Compound & Space group & Method & Calculated energy gap [eV] \\
\hline
BaCdAsF & P4/nmm & HSE06 hybrid DFT & 1.7 \\